Computed values

formula  symmetry  functional  other spins edge below the valence band top [eV]  other spins edge above the conduction band bottom [eV]
K3CdPu2O9  Cm, No. 8  r²SCAN+U  0.59  0.23
bixbyite-type Cr2O3  -  r²SCAN+U  2.06  0.54
Tl3MoF6  R-3m, No. 166  r²SCAN+U  1.35  0.03
La4CuZnRh2O12  P-1  r²SCAN+U  0.11  1.80
K2TlUCl6  C2/m, No. 12  r²SCAN+U  2.59  0.20
Sr3CaCoO6  R-3c, No. 167  r²SCAN+U  0.22  0.08
Rb3TaCl7  P4/mbm, No. 127  r²SCAN+rVV10  2.55  0.40
KPbPuCl6  P4_2nm, No. 102  r²SCAN+U  1.21  1.56
GaCrNbO6  P4_2nm, No. 102  r²SCAN+U  0.25  1.66
Cu2FeCrO4  P-3m1, No. 164  r²SCAN+U  0.01  1.39
spinel CdCr2O4  -  r²SCAN+U  1.22  0.01
RbTl2VF6  P21/c  r²SCAN+U  2.30  0.95
RbGaPaCl6  P-31c, No. 163  r²SCAN+rVV10  2.02  0.30
C26H22CuN8O12  P-1, No. 2  r²SCAN+rVV10  0.14  1.13
Tl5Np2Cl12  P1  r²SCAN+U  0.18  0.91
Cs2RbPuCl6  P21/c  r²SCAN+U  1.98  1.67